Calculated properties

DFT-PBEsol predicts that AgICl6 (Fm-3m) has a Hill-averaged shear modulus G$_{H}$ of 9.49 GPa, an isotropic Young's modulus in the Voigt–Reuss–Hill (VRH) scheme of 25.91 GPa, a C$_{11}$ of 60.21 GPa, a C$_{12}$ of 17.94 GPa, a C$_{44}$ of 5.18 GPa and a ν$_{H}$ of 0.365.

SevenNet-l3i5 (machine-learned potential) gives RbKTl$_{2}$Ag$_{4}$Te$_{4}$ (C2/m) a Hill-averaged shear modulus G$_{H}$ of 9.84 GPa, an isotropic Young's modulus in the Voigt–Reuss–Hill (VRH) scheme of 25.38 GPa, a ν$_{H}$ of 0.290, a longitudinal sound speed in the polycrystalline material of 2.304 km/s, a transverse sound velocity v$_{t}$ of the polycrystalline aggregate of 1.253 km/s and a Debye characteristic temperature from elastic data of 130.3 K.